First-principles data

- BaPtBi(10-11) (#187): r2SCAN surface formation energy 0.55 J/m2
- La<sub>2</sub>Th(01-11) (#164): r2SCAN+rVV10 surface formation energy 0.99 J/m2
- LiMg<sub>2</sub>Al<sub>9</sub>Sb<sub>8</sub>Te<sub>4</sub>(110) (#23): r2SCAN+rVV10 surface formation energy 0.66 J/m2
- CuAl<sub>3</sub>P<sub>2</sub>Se<sub>2</sub>(001) (#115): r2SCAN (remark: may be polar) surface formation energy 1.22 J/m2
- OsSi<sub>2</sub>(20-1) (#12): r2SCAN surface formation energy 1.97 J/m2
- Li<sub>3</sub>Ti<sub>7</sub>Ir<sub>7</sub>Cu<sub>3</sub>Ga<sub>3</sub>Sb<sub>4</sub>(3-1-24) (#146): r2SCAN (remark: may be polar) surface formation energy 1.64 J/m2
- Sr<sub>2</sub>InPaO<sub>6</sub>(001) (#14): r2SCAN surface formation energy 1.08 J/m2
- Tm2Pt (Pnma), (011) surface: r2SCAN surface formation energy 1.29 J/m2
- Hf<sub>10</sub>B<sub>5</sub>Se<sub>6</sub>(0001) (#164): r2SCAN surface formation energy 0.04 J/m2
- Zr<sub>2</sub>Sn(21-30) (#194): r2SCAN surface formation energy 1.51 J/m2
- BiGeSe<sub>2</sub>I(001) (#12): r2SCAN+D4 surface formation energy 0.22 J/m2
- GaRe<sub>2</sub>O<sub>6</sub>(11-22) (#162): r2SCAN surface formation energy 0.84 J/m2
- ScPd<sub>3</sub>(0001) (#194): r2SCAN surface formation energy 1.57 J/m2
- Hf<sub>3</sub>Ti<sub>3</sub>N<sub>5</sub>(131) (#8): r2SCAN surface formation energy 1.61 J/m2
- Sc<sub>15</sub>VRu<sub>8</sub>Pt<sub>8</sub>(100) (#216): r2SCAN surface formation energy 2.16 J/m2
- Ni<sub>2</sub>CuZn<sub>2</sub>Si(110) (#123), without spin polarization: r2SCAN surface formation energy 1.39 J/m2
- LiGdHg<sub>14</sub>Be<sub>4</sub>Se<sub>20</sub>(101) (#1): r2SCAN+rVV10 surface formation energy 0.44 J/m2
- Ac<sub>2</sub>MgGeO<sub>6</sub>(01-15) (#148): r2SCAN surface formation energy 1.46 J/m2
- Ba3Hf5O13 (I-4m2), (001) surface: r2SCAN surface formation energy 1.21 J/m2
- WRe<sub>16</sub>OsAs<sub>42</sub>(100) (#8): r2SCAN+rVV10 surface formation energy 1.09 J/m2
- NaCu4Cd2Ga5 (P4/mbm), (101) surface: r2SCAN surface formation energy 0.72 J/m2
- spinel HgIn<sub>2</sub>S<sub>4</sub>(100): r2SCAN+rVV10 surface formation energy 0.56 J/m2
- Ba<sub>2</sub>Pa<sub>2</sub>O<sub>7</sub>(331) (#227): r2SCAN+rVV10 (remark: may be polar) surface formation energy 1.28 J/m2
- NaScSi2O6 (C2/c), (22-1) surface: r2SCAN surface formation energy 1.21 J/m2